First-principles data

Within r2SCAN+rVV10//rev-vdW-DF2, the surface reaction AlFI2_ads → AlFI_ads + I_ads on IrAl(110), Al/Ir termination (remark: the same calculation in rev-vdW-DF2 missed its lab check) is found to have an activation barrier relative to the adsorbed reactant of 0.01 eV and an ETS − E(gas-phase reactant) of -3.52 eV.
Within optB88-vdW//rev-vdW-DF2, the reaction (Cp)* → CHCHCHCHCH* on Co/Si-terminated CoSi(100) (remark: not checked against measurements) is found to have a reaction energy with each species adsorbed separately of 0.25 eV.
the surface reaction SiCl4(a) → SiCl3(a) + Cl(a) on the Si termination of HfSi(210) (unit cell axes b < c < a) was studied in harmonic transition-state theory on r2SCAN+rVV10//rev-vdW-DF2 (remark: the same calculation in rev-vdW-DF2 missed its lab check on barriers; the saddle is mainly another motion than the bond's breaking), where its log10(kf/s⁻¹) at 200 °C equals 9.1, its log10(kf/s⁻¹) at 300 °C equals 9.7, its log10(kf/s⁻¹) at 400 °C equals 10.1, its log10 kb (s⁻¹ per site, unit coverages) at 300 °C equals -9.3 and its reactive sticking coefficient at 300 °C (log10) equals -0.7.
GaEt3 adsorbed on α-cristobalite SiO2(101) with 4.9 Si-CH3 per nm² (coverage 0.61 per nm², intact) was studied in r2SCAN+rVV10, where its closest nonbonded contact between adsorbate Ga and surface H equals 2.41 angstrom and its largest adsorption-induced change in Ga-C bond length equals 0.010 angstrom.